{"formula": "NaNbSe2", "sg": "P63/mmc", "xc": "r2SCAN", "rms displacement at 298 K (Na, c) [Å]": 0.108, "rms displacement at 298 K (Na, perpendicular to c) [Å]": 0.121, "rms displacement at 298 K (Nb, c) [Å]": 0.066, "rms displacement at 298 K (Nb, perpendicular to c) [Å]": 0.071, "rms displacement at 298 K (Se, c) [Å]": 0.072, "rms displacement at 298 K (Se, perpendicular to c) [Å]": 0.079}
{"formula": "K3S6ScY2", "sg": "C2/m", "xc": "r2SCAN+rVV10", "rms displacement at 298 K (Sc, a) [Å]": 0.085, "rms displacement at 298 K (Sc, b) [Å]": 0.085, "rms displacement at 298 K (Sc, c) [Å]": 0.094, "rms displacement at 298 K (S, a) [Å]": 0.090, "rms displacement at 298 K (S, b) [Å]": 0.089, "rms displacement at 298 K (S, c) [Å]": 0.091}
{"formula": "boron suboxide", "sg": "R-3m", "xc": "r2SCAN", "rms displacement at 298 K (B, c) [Å]": 0.056, "rms displacement at 298 K (B, perpendicular to c) [Å]": 0.053, "rms displacement at 298 K (O, c) [Å]": 0.069, "rms displacement at 298 K (O, perpendicular to c) [Å]": 0.047}
{"formula": "columbite titanium dioxide", "xc": "r2SCAN", "rms displacement at 298 K (Ti, a) [Å]": 0.068, "rms displacement at 298 K (Ti, b) [Å]": 0.067, "rms displacement at 298 K (Ti, c) [Å]": 0.066, "rms displacement at 298 K (O, a) [Å]": 0.071, "rms displacement at 298 K (O, b) [Å]": 0.073, "rms displacement at 298 K (O, c) [Å]": 0.069}
{"formula": "Al2O11Se4", "sg": "Pc", "xc": "r2SCAN", "rms displacement at 298 K (Al, a) [Å]": 0.073, "rms displacement at 298 K (Al, b) [Å]": 0.078, "rms displacement at 298 K (Al, c) [Å]": 0.072, "rms displacement at 298 K (Se, a) [Å]": 0.082, "rms displacement at 298 K (Se, b) [Å]": 0.077, "rms displacement at 298 K (Se, c) [Å]": 0.081}
{"formula": "Ga2O5Zn2", "sg": "R3m", "xc": "r2SCAN", "rms displacement at 298 K (Zn, c) [Å]": 0.074, "rms displacement at 298 K (Zn, perpendicular to c) [Å]": 0.082, "rms displacement at 298 K (Ga, c) [Å]": 0.077, "rms displacement at 298 K (Ga, perpendicular to c) [Å]": 0.068, "rms displacement at 298 K (O, c) [Å]": 0.075, "rms displacement at 298 K (O, perpendicular to c) [Å]": 0.079}
{"formula": "Se2TeZn3", "sg": "Cc", "xc": "r2SCAN+rVV10", "rms displacement at 298 K (Se, a) [Å]": 0.098, "rms displacement at 298 K (Se, b) [Å]": 0.098, "rms displacement at 298 K (Se, c) [Å]": 0.100}
{"formula": "Mg14NiO16Zn", "sg": "P4/mmm", "xc": "r2SCAN+U", "rms displacement at 298 K (Mg, c) [Å]": 0.063, "rms displacement at 298 K (Mg, perpendicular to c) [Å]": 0.063, "rms displacement at 298 K (Zn, c) [Å]": 0.064, "rms displacement at 298 K (Zn, perpendicular to c) [Å]": 0.067, "rms displacement at 298 K (Ni, c) [Å]": 0.058, "rms displacement at 298 K (Ni, perpendicular to c) [Å]": 0.059}